Computed values

## shorted metal-ferroelectric-metal structure of Pca2_1 Hf0.5Zr0.5O2(001) with Mo(110) as top and bottom electrodes, 8 cation planes thick, ordered alloy, bcc Mo strained to fit the film, abrupt single-domain model, polarization relative to cubic fluorite, Al replacing the metal in the top electrode's first plane
PBEsol on r2SCAN+rVV10 geometries results
remark: not checked against measurements; an electrode reconstructed; such voltages were far off in lab checks, mostly with the wrong sign
built-in voltage (ΦBn,top − ΦBn,bottom)/q at D = 0: -0.54 V

## Pca2_1 Hf0.5Zr0.5O2(001) ferroelectric capacitor with RuAl(110) top and bottom electrodes in short circuit, 8 cation planes thick, ordered alloy, CsCl-type RuAl strained to fit the film, abrupt single-domain model, polarization counted from cubic fluorite, with 1/2 O removed and 1/2 N added for each outermost cation at its top interface
PBEsol on r2SCAN+rVV10 geometries results
remark: not checked against measurements; such voltages were far off in lab checks, mostly with the wrong sign
built-in voltage (ΦBn,top − ΦBn,bottom)/q at D = 0: 0.01 V